First-principles data

- 4H-CSi, Be-Ga pair (Be$_{Si}$–Ga$_{Si}$), 4H polytype, charge 0, spin 1/2, on the hexagonal site of Si and the hexagonal site of Si, about C1 symmetry, nucleus: C with 4 Si at 1.87 to 1.91 Å, 3.06 Å from the atom with the most spin: r2SCAN on HSE06 geometries (remark: not fully relaxed; probably depends on the cell's size; in a test radical the isotropic part was over 25% off the all-electron value) ¹³C isotropic hyperfine parameter a$_{iso}$ 9.79 MHz, ¹³C anisotropic hyperfine parameter b (A∥ = a + 2b) 5.62 MHz
- C (space group Fd$\bar{3}$m, No. 227), Y on a lattice site, charge 0, spin 1/2, about Cs symmetry, nucleus: C with 4 C at 1.49 to 1.59 Å and 1 Y at 2.43 Å, 1.49 Å from the atom with the most spin, mean of 2 alike: PBEsol on HSE06 geometries ¹³C isotropic hyperfine parameter a$_{iso}$ -9.19 MHz, ¹³C anisotropic hyperfine parameter b (A∥ = a + 2b) 1.31 MHz, net spin within the atom's Voronoi cell 0.006 electrons
- β-N$_4$Si$_3$ (space group P6$_3$/m, No. 176), C-Hf pair (C$_{Si}$–Hf$_{Si}$), charge -3, spin 1/2, about C1 symmetry, nucleus: C with 2 N at 1.38 to 1.42 Å and 1 Si at 1.93 Å, part of the defect and with the most spin: hybrid DFT (HSE06) ¹³C isotropic hyperfine parameter a$_{iso}$ 78.1 MHz, ¹³C anisotropic hyperfine parameter b (A∥ = a + 2b) 54.8 MHz, net spin within the atom's Voronoi cell 0.520 electrons, s-projected spin magnetization within the atom's PAW sphere 0.020 electrons, p contribution to the site's PAW-sphere spin magnetisation 0.283 electrons
- c-BN, C-Mg pair (C$_{B}$–Mg$_{B}$), charge -1, spin 1/2, about C1 symmetry, nucleus: C with 3 N at 1.40 to 1.48 Å, part of the defect and with the most spin: DD-PBE0 on HSE06 geometries (remark: this charge is never the stable one) ¹³C isotropic hyperfine parameter a$_{iso}$ 231 MHz, ¹³C anisotropic hyperfine parameter b (A∥ = a + 2b) 71.8 MHz, net spin within the atom's Voronoi cell 0.558 electrons